First-principles data

When Gd$_{2}$W$_{2}$O$_{7}$ in I4$_{1}$/a, no. 88 is calculated with r²SCAN+U, the average volume of gadolinium atoms by Bader partitioning is 14.2 Å^3, the average volume of tungsten atoms by Bader partitioning is 11.6 Å^3 and the average volume of oxygen atoms by Bader partitioning is 12.7 Å^3.
When Ni$_{7}$UO$_{2}$(BO$_{4}$)$_{2}$(BO$_{3}$)$_{2}$ in Pnnm, no. 58 is calculated with r²SCAN+U, the bulk modulus B is 179 GPa.
When SrTh(CN$_{2}$)$_{3}$ in R3, no. 146 is calculated with r²SCAN + spin-orbit coupling, the SOC-induced valence-band spin splitting is 17 meV, the CB spin splitting is 0.00 meV and the conduction-band spin-splitting constant α is 0.06 eV Å.
We ran r²SCAN+rVV10 on C$_{17}$H$_{14}$O in P$\bar{1}$, no. 2 and found that its principal component of the electric field gradient at the oxygen site is -17.6 ×10²¹ V/m², its oxygen electric field gradient (EFG) asymmetry parameter is 0.32, its abs(C$_{Q}$) for O is 10.9 MHz and its highest-frequency O NQR line is 3.21 MHz.
When Y$_{4}$InAlO in Cmcm, no. 63 is calculated with r2SCAN meta-GGA, the second-order elastic constant C$_{11}$ is 157 GPa, the second-order elastic constant C$_{12}$ is 37.1 GPa, the second-order elastic constant C$_{13}$ is 34.3 GPa, the second-order elastic constant C$_{22}$ is 110 GPa, the second-order elastic constant C$_{23}$ is 36.6 GPa and the second-order elastic constant C$_{33}$ is 157 GPa.
We ran r2SCAN meta-GGA on Y2Pd2In in P4/mbm and found that its width of the hyperbolic frequency range is 0.00 eV and its mean interband ε″ (800–2500 nm) is 40.
When Na3InCl6 in P-31c is calculated with r²SCAN+rVV10, the occupation n_5s per In atom is 0.8, the band center ε_5s − E$_{VBM}$ of occupied In states is -5.43 eV, the occupation n_5p per In atom is 1.4, the occupation n_3p per Cl atom is 5.6 and the band center ε_3p − E$_{VBM}$ of occupied Cl states is -0.86 eV.
When SrAg$_{2}$In in Pnma, no. 62 is calculated with r2SCAN meta-GGA, the principal component of the electric field gradient at the indium site is 10.9 ×10²¹ V/m², the indium electric field gradient (EFG) asymmetry parameter is 0.11, the abs(C$_{Q}$) for In is 204 MHz and the highest-frequency In NQR line is 33.9 MHz.
We ran HSE06 hybrid DFT on Rb2MgGeCl6 in Fm-3m, cubic and found that its calculated bandgap is 4.00 eV.
We ran r²SCAN+rVV10 on C13H10FNO in P21 and found that its m$_{e}$* along a is 3.1 m_e, its b-axis electron effective mass is 5.6 m_e and its effective mass of electrons along the ab-plane normal is 19 m_e.
When Au$_{2}$GeBi in R$\bar{3}$m, no. 166 is calculated with r2SCAN meta-GGA, the mean net atomic charge of Au from Bader analysis is -0.56 e, the mean net atomic charge of Ge from Bader analysis is 0.47 e and the mean net atomic charge of Bi from Bader analysis is 0.66 e.
We ran HSE06 hybrid DFT on Nd2Cu(SO4)2(TeO3)2 in P-1 (remark: 4f levels left out) and found that its calculated bandgap is 4.36 eV.
When Rb$_{2}$NiO$_{2}$ in I4/mmm, no. 139 is calculated with r²SCAN+U shifted to the HSE06 gap, the static refractive index n(0) is 1.71, the ε$_{∞}$ is 2.92, the refractive index at 589 nm is 1.75, the Δn(λ → ∞) is 0.261, the double refraction for 589 nm light is 0.307 and the reciprocal dispersive power is 24.
When SrAg$_{3}$Au in I4mm, no. 107 is calculated with r2SCAN meta-GGA, the Fermi-level density of states g(E$_{F}$) in the presence of SOC is 0.40 per eV per atom.
We ran r2SCAN meta-GGA on ScCu$_{2}$Zn in Fm$\bar{3}$m, no. 225 and found that its second-order elastic constant C$_{11}$ is 140 GPa, its second-order elastic constant C$_{12}$ is 98.1 GPa and its second-order elastic constant C$_{44}$ is 45.9 GPa.
We ran r2SCAN meta-GGA on LaWMoSi$_{2}$C in Pmmm, no. 47 and found that its average volume of lanthanum atoms by Bader partitioning is 20.1 Å^3, its average volume of tungsten atoms by Bader partitioning is 15.8 Å^3, its average volume of molybdenum atoms by Bader partitioning is 14.9 Å^3, its average volume of silicon atoms by Bader partitioning is 18.2 Å^3 and its average volume of carbon atoms by Bader partitioning is 11.0 Å^3.